PbB2O3F2 (space group P31m)
functional: HSE06
computed least direct gap: 6.93 eV